DFT results

AlN, C_{N}-Mg_{Al} pair, charge -1, spin 1/2, about C3v symmetry, nucleus: N with 4 Al at 1.88 to 1.92 Å, 2.94 Å from the atom with the most spin, mean of 3 alike
functional: r2SCAN on HSE06 geometries
¹⁴N NQCC: 0.11 MHz
integrated spin magnetization in the atom's Voronoi volume: 0.041 electrons